DFT results

orthorhombic HfSc₃Ir₂ in Fmm2, no. 42
functional: HSEsol
volume: 19.7 Å³ per atom

TiNi2Si in P63/mmc
functional: DFT (PBEsol)
volume: 12.2 Å³ per atom

orthorhombic LiAg₂Cu₂ in Cmcm, no. 63
functional: r2SCAN meta-GGA
volume: 14.2 Å³ per atom

tetragonal FeNi₃Al₄ in P4/mmm, no. 123, -1.2% isotropic strain within the (100) plane
functional: HSE06 hybrid DFT
volume: 11.5 Å³ per atom

triclinic Hf₃SeS₄Te in P1, no. 1
functional: r²SCAN+D3(BJ)
volume: 24.8 Å³ per atom

tetragonal CaZnGa₃ in I-4m2, no. 119
functional: HSE06 hybrid DFT
volume: 19.6 Å³ per atom

tetragonal Ta₄GaSi in I422, no. 97
functional: DFT (PBEsol)
volume: 16.2 Å³ per atom

monoclinic Ga₂B₂AsPSb₂ in C2, no. 5
functional: PET-OMat-S+D3(BJ) (machine-learned potential)
volume: 19.4 Å³ per atom